Calculated properties

Task: estimate the r2SCAN+rVV10 result for Hf0.5Zr0.5O2 with the monoclinic P21/c structure and dual cation substitution by Al (6.25%) and Ta (6.25%) (clamped to the polar phase's (001) plane at 0% biaxial strain, in its own lowest orientation, one quasi-random Hf14Zr14Al2Ta2O64 cell).
Answer: Z*(Al), mean 3.50 e, Z*(Hf), mean 5.16 e, Z*(Zr), mean 5.24 e, Z*(Ta), mean 6.25 e and Z*(O), mean -2.58 e

Task: estimate the r2SCAN+rVV10 result for aluminum-doped tetragonal Hf0.25Zr0.75O2 (space group P42/nmc) with Al on 6.25% of its cation sites and compensating vacancies on 1.56% of its O sites (stress-free, one quasi-random Zr23Hf7Al2O63 cell) (remark: the cell is held, and may deform if free).
Answer: Z*(Al), mean 3.24 e, Z*(Zr), mean 5.35 e, Z*(Hf), mean 5.25 e and Z*(O), mean -2.64 e